At the RPBE level, the B19 RhMo(001) surface shows an adsorption energy of H by RPBE of -0.539 eV.
At the DFT (r2SCAN) level, CaSrO2 (space group P4/mmm, tetragonal) shows a net moment of 0.00 μB per atom.
According to r2SCAN+rVV10, the (110) surface of Zr3Pd3Sb4 (space group I-43d) has an ionization potential of 4.68 eV.
At the r2SCAN, averaged at 300 K, over all directions level, Cs2SiS3 (space group C2/m) shows a mean hole mass of 9.01 mₑ.
According to DFT (r2SCAN), Nb5TaC6 (space group C2/m, monoclinic) has a net moment of 0.00 μB per atom.
At the G₀W₀@r2SCAN level, SrBa2TeO6 (space group R-3, rhombohedral) shows a calculated band gap by G0W0 of 6.16 eV.
At the r2SCAN+U level, MoNi16Sr15O48 (space group P1, triclinic) shows a shear modulus of 49 GPa and a Young's modulus of 124 GPa.
At the DFT (r2SCAN) level, Ga2Pt3Tm (space group P63/mmc, hexagonal) shows a density of 14.77 g/cm³, an energy above competing phases of -28 meV/atom and a states at Fermi level of 0.31 per eV per atom.